{"formula": "p-OSG (SiCOH) with 2 CH3 per 3 Si (cell composition Si27C18O45H54)", "case": "reaction Si-O + HCl → Si-Cl + H-O of one molecule with one Si-O bond, at a typical Si–O–Si linkage of 150°, breaking bond 1.62 Å, target Si bonded to 3 O and 1 C, leaving O to 2 Si", "xc": "r2SCAN+rVV10", "remark": "the glass is a bond-switching model", "change in zero-point energy on forming the prereaction complex from the gas-phase molecule and the empty glass [eV]": 0.05, "ZPE correction to the reaction energy (from the gas-phase molecule and pristine glass) [eV]": 0.13}